Simulation summary

We ran r2SCAN + spin-orbit coupling on electrons as charge carriers in Fe<sub>2</sub>TiSi (Fm-3m) (remark: The undoped crystal's own electrons and holes change the coefficient by 10 μV/K or more up to 10¹⁸ per cm³ at 600 K and up to 10²⁰ at 900 K, and the second set's often at heavier doping and lower temperature too. Those values, of which some even have their sign reversed, hang on the gap, and on giving electrons and holes the same relaxation time) and found that its highest power factor normalised by the relaxation time at room temperature is 47 ×10¹⁰ W/(m K² s), its highest power factor normalised by the relaxation time at 600 K is 73 ×10¹⁰ W/(m K² s) and its highest power factor normalised by the relaxation time at 900 K is 82 ×10¹⁰ W/(m K² s).

We ran HSE06 + spin-orbit coupling on electrons in Cu2HgSiTe3Se (Cm) and found that its maximum PF/τ at room temperature with a Seebeck coefficient of at least 100 μV/K in magnitude is 2.1 ×10¹⁰ W/(m K² s), its maximum PF/τ at 600 K with a Seebeck coefficient of at least 100 μV/K in magnitude is 8.4 ×10¹⁰ W/(m K² s) and its maximum PF/τ at 900 K with a Seebeck coefficient of at least 100 μV/K in magnitude is 20 ×10¹⁰ W/(m K² s).

When electrons as charge carriers in Na<sub>2</sub>CdSn (P6<sub>3</sub>/mmc) is calculated with r2SCAN + spin-orbit coupling (remark: The undoped crystal's own electrons and holes change the coefficient by 10 μV/K or more up to 10²⁰ per cm³ at 300 K, up to 10²⁰ at 600 K and up to 10²⁰ at 900 K, and the second set's often at heavier doping and lower temperature too. Those values, of which some even have their sign reversed, hang on the overlap, and on giving electrons and holes the same relaxation time. r2SCAN can close a real gap. HSE06 gives these bands no gap), the highest power factor normalised by the relaxation time at room temperature is 9.3 ×10¹⁰ W/(m K² s), the highest power factor normalised by the relaxation time at 600 K is 28 ×10¹⁰ W/(m K² s) and the highest power factor normalised by the relaxation time at 900 K is 49 ×10¹⁰ W/(m K² s).

We ran HSE06 + spin-orbit coupling on electrons as charge carriers in fergusonite lanthanum niobate (C2/c) and found that its maximum PF/τ at room temperature with a Seebeck coefficient of at least 100 μV/K in magnitude is 14 ×10¹⁰ W/(m K² s).

When electrons as charge carriers in AgAu<sub>3</sub>S<sub>2</sub> (R-3m) is calculated with HSE06 + spin-orbit coupling, the highest power factor normalised by the relaxation time at room temperature is 14 ×10¹⁰ W/(m K² s), the highest power factor normalised by the relaxation time at 600 K is 44 ×10¹⁰ W/(m K² s) and the highest power factor normalised by the relaxation time at 900 K is 79 ×10¹⁰ W/(m K² s).

We ran HSE06 + spin-orbit coupling on holes in Ca<sub>3</sub>SiO (Pm-3m) and found that its highest power factor normalised by the relaxation time at room temperature is 7.8 ×10¹⁰ W/(m K² s), its highest power factor normalised by the relaxation time at 600 K is 23 ×10¹⁰ W/(m K² s) and its highest power factor normalised by the relaxation time at 900 K is 41 ×10¹⁰ W/(m K² s).

We ran r2SCAN + spin-orbit coupling on electrons in MgGeP2 (I-42d) and found that its maximum PF/τ at 600 K with a Seebeck coefficient of at least 100 μV/K in magnitude is 35 ×10¹⁰ W/(m K² s).

When holes in magnesium tungstate (P2/c) is calculated with HSE06 + spin-orbit coupling, the highest power factor normalised by the relaxation time at room temperature is 9.4 ×10¹⁰ W/(m K² s), the highest power factor normalised by the relaxation time at 600 K is 26 ×10¹⁰ W/(m K² s) and the highest power factor normalised by the relaxation time at 900 K is 38 ×10¹⁰ W/(m K² s).